## Au2ScSi [Cmcm]
r2SCAN results
zz component of the Sc electric-field-gradient tensor in its principal axis system: 0.72 ×10²¹ V/m²
Sc quadrupolar asymmetry parameter ηQ: 0.61
absolute value of the nuclear quadrupole coupling constant of scandium: 3.83 MHz
highest nuclear quadrupole resonance frequency of scandium: 0.789 MHz
zz component of the Si electric-field-gradient tensor in its principal axis system: 2.22 ×10²¹ V/m²
Si quadrupolar asymmetry parameter ηQ: 0.82